Formula, Symmetry, System, Method, Result
Ba3 Ni1 O9 Sb2, P-3m1, -, DFT-r2SCAN, cell length a 5.758 Å; unit-cell edge length c 7.089 Å
Ca1 Te3 Y2, P-3m1, -, optB88-vdW, density of states within about 0.2 eV of the Fermi energy 0.386 states/eV per atom
Ir3S8, R-3, "N substituting for S (3-fold site), 1 in 24", DFT-r2SCAN, density of states within about 0.4 eV of the Fermi energy 0.208 states/eV per atom
wurtzite gallium(III) arsenide, -, "substitutional Sb impurity at the Ga site (SbGa), site fraction 1/18", DFT-HSE06, theoretical energy of the lowest unoccupied state relative to the highest occupied state 0.072 eV; largest atomic spin magnetic moment 0.000 μ_B